Computed values

cation-terminated In$_{0.5}$Ga$_{0.5}$As(001) capped with Al$_2$O$_3$, Ga dangling bond (backed by two As and one O) with Si in place of the Ga (charge +1; spin moment 1 μB; 0.5 Å into the In0.5Ga0.5As from the interface; nearest its centre are Si at 0.0 Å, O at 1.6 Å and As at 2.4 Å) in a stack by PBEsol on HSE06 geometries (remark: atoms' shifts narrowly missed their lab check; one small model of the interface; the alloy is an ordered stand-in; the defect has rebonded away from its first site) → In 3d ΔBE due to the defect (initial state, single atom, r = 4.3 Å from the defect centre) 0.23 eV, As 3d ΔBE due to the defect (initial state, single atom, r = 4.3 Å from the defect centre) 0.30 eV, O 1s ΔBE due to the defect (initial state, single atom, r = 4.4 Å from the defect centre) 0.19 eV